Computed values

| Formula | Space group | Functional | Density ρ [g cm⁻³] | Mean nearest-neighbour distance [Å] | Unit-cell edge length a [Å] | b [Å] | Lattice parameter c [Å] | ⟨d⟩ from the Hg site to its 6 NNs [Å] |
|---|---|---|---|---|---|---|---|---|
| Hg1 Mg2 O3 | Pmmm | r²SCAN | 7.217 | 2.176 | 3.141 | 4.485 | 9.706 | 2.324 |